LiNa₃Pa₂S₆ in C2/m by r2SCAN shifted to the HSE06 gap -> computed onset above band gap 0.00 eV, onset of direct absorption at 10 per μm 4.65 eV, direct absorption at 589 nm 0.00 per μm, efficiency of an ideal solar cell 0.5 μm thick by direct absorption 14.5 %
TmCr4Al8 in I4/mmm by r2SCAN meta-GGA -> largest spin moment within a sphere without 4f moments 2.86 μB, best other order less best altermagnet -206 meV per magnetic atom
Mo₆V in R3̄m by r2SCAN meta-GGA -> interband ε2 (3 eV) 24, interband ε2 (5 eV) 17
BrCF₃ in P2₁/c by r2SCAN+rVV10 shifted to the HSE06 gap -> refractive index at long wavelengths 1.53, electronic permittivity 2.35, refractive index at 589 nm 1.55, birefringence at long wavelengths 0.094, birefringence at 589 nm 0.101, Abbe number 57
AuCl5 in Cmcm by HSE06 hybrid DFT -> computed least direct gap 1.83 eV, computed band gap with spin-orbit coupling 1.89 eV, computed least direct gap with spin-orbit coupling 1.89 eV
Ba3Ge2Te6 in I4/mmm by r2SCAN+rVV10 -> mean interband ε2 from 800 to 2500 nm 3.9
CaIn₅Sc₄ in P4/mmm by r2SCAN meta-GGA -> elastic constant (C11) 69.0 GPa, elastic constant (C12) 57.3 GPa, elastic constant (C13) 57.7 GPa, elastic constant (C33) 71.4 GPa, elastic constant (C44) 54.6 GPa, elastic constant (C66) 55.6 GPa
InMg₃Pt₄ in I4/mmm by r2SCAN meta-GGA -> elastic constant (C11) 224 GPa, elastic constant (C12) 107 GPa, elastic constant (C13) 113 GPa, elastic constant (C33) 198 GPa, elastic constant (C44) 84.1 GPa, elastic constant (C66) 94.2 GPa